Computed values

When CH2 adsorbed on Al-terminated θ-CuAl2(001) is calculated with rev-vdW-DF2 (remark: this method missed its lab check), the formation energy (against CH4(g) and H2(g)) is 0.26 eV.

We ran RPBE//rev-vdW-DF2 on Ir(CH2CHCH2)(CO)2* on Al/Ir-terminated IrAl(110) (remark: the same calculation in rev-vdW-DF2 missed its lab check) and found that its formation energy (against Ir(s), CH4(g), H2O(g) and H2(g)) is 6.15 eV.

We ran r²SCAN+rVV10//rev-vdW-DF2 on the C(CHCH3)CHCHCHCHCH ring adsorbed on Ru(0001) (remark: the same calculation in rev-vdW-DF2 missed its lab check) and found that its formation energy (against CH4(g) and H2(g)) is 5.54 eV.

We ran rev-vdW-DF2 on Si-terminated TiSi(210) (lattice constants b < c < a) with adsorbed SiClI (remark: this method missed its lab check) and found that its formation energy (against HCl(g), SiH4(g), HI(g) and H2(g)) is -2.90 eV.